DFT results

(101)-oriented alpha-cristobalite SiO2 with 4.9 Q3 Si-OH surface sites per nm², band of the bend of OH bonded to Si (mixed with the Si-O stretch of OH bonded to Si; motion of the slab's own bonds; the higher in wavenumber of 2 such; one mode per cell) at the reacting site before the step O-MoCl4* + H2O → O-MoCl3(OH)* + HCl (earlier: MoCl5 binds at O-H and loses Cl as HCl), 1.6 nm² cell; PBEsol (remark: such values missed their lab check in r2SCAN+rVV10); wave number (harmonic) 983 cm-1
clean Mo(110), band of the symmetric Mo-Si stretch of SiH bonded to four Mo (one mode per cell) at the reacting site after the step SiH3* → SiH2* + H* (earlier: SiH4 dissociates at its bond to H), 1.1 nm² cell; r2SCAN+rVV10 (remark: such values missed their lab check in r2SCAN+rVV10; the product may have lower forms); wave number (harmonic) 382 cm-1; harmonic vibrational frequency upon H-to-D isotopic substitution 374 cm-1